{"formula": "SrGeTeO₆", "sg": "P312, #149", "case": "temperature: 300", "xc": "DFT-HSE06", "lattice part of the thermal conductivity parallel to c at room temperature (Boltzmann transport theory, HSE06 hybrid DFT) [W/m-K]": 5.47}
{"formula": "PdSnAs", "sg": "P2₁/c, #14", "xc": "r²SCAN+rVV10", "plasma frequency along the a axis [eV]": 3.38, "plasma frequency ω_p along b [eV]": 2.25, "plasma frequency ω_p along c [eV]": 2.75, "intraband plasma frequency maximised over crystal directions [eV]": 3.39}
{"formula": "beta-GaSe", "sg": "P6₃/mmc, #194", "case": "temperature: 300, bands: hse06, carriers: holes, doping: 19", "xc": "r²SCAN's bands fitted to HSE06's (with spin-orbit coupling)", "energy gap E_g of the band structure used, at the HSE06+SOC level [eV]": 1.86}
{"formula": "Sr3IrO6", "sg": "P21/c", "xc": "derived from displacements and Berry phases for the dielectric response (r²SCAN)", "lowest polar phonon frequency [1/cm]": 87}
{"formula": "inverse spinel NiFe2O4", "sg": "Imma", "xc": "Boltzmann equation in r²SCAN+U", "relative contribution of phonon coherences to the lattice thermal conductivity at room temperature (BTE, r2SCAN+U) [%]": 2.00, "mean relative phonon linewidth at room temperature (BTE, r2SCAN+U) [%]": 1.20}
{"formula": "Zn2GeSiP4", "sg": "I-4", "case": "temperature: 300", "xc": "Boltzmann equation in PET-MAD, on a structure that the potential relaxed and DFT didn't", "ratio of coherences' conductivity κ_C to total lattice thermal conductivity at room temperature (Boltzmann equation, machine-learned force field) [%]": 0.37, "MLIP-BTE ratio of four-phonon to total scattering for heat-conducting modes at room temperature [%]": 6.4, "κ-weighted median phonon MFP (MLIP, BTE, 300 K) [nm]": 524.4, "aa component of the lattice thermal conductivity tensor at room temperature (phonon Boltzmann equation, ML interatomic potential) [W/m-K]": 28.65, "MLIP-BTE κ_l ∥ b at room temperature [W/m-K]": 28.65, "c-axis lattice thermal conductivity at room temperature from the Boltzmann transport equation with a machine-learned potential [W/m-K]": 28.13}
{"formula": "LiVSiO4", "sg": "Cmcm", "xc": "r²SCAN+U", "shear modulus [GPa]": 83, "Young's modulus of elasticity [GPa]": 211}
{"formula": "2H-AgGaO2", "sg": "P63/mmc", "xc": "DFT-HSE06", "computed E_g (direct) [eV]": 3.42, "experiment": "AgGaO2 (β, cristobalite structure, Pna21): band gap 2.18 eV"}